AlLaZn (Imm2), -1% biaxial strain in the (001) plane | r2SCAN | lowest optical phonon at the zone centre (negative if imaginary) 67.13 cm⁻¹